AlIn6Sb7 (R3); r²SCAN; lowest optical phonon at the zone centre (negative if imaginary): 47.34 cm⁻¹
TaNaO2 (P63/mmc); LDA; lowest optical phonon at the zone centre (negative if imaginary): 61.58 cm⁻¹
C40H60N2O6 (P-1), at 4 GPa; r²SCAN+D3(BJ) (remark: doubtful: the cell isn't fully relaxed); lowest optical phonon at the zone centre (negative if imaginary): 63.21 cm⁻¹
NiPt2Co3Fe2 (I-4m2); PET-OMat-S (machine-learned potential); lowest optical phonon at the zone centre (negative if imaginary): 99.75 cm⁻¹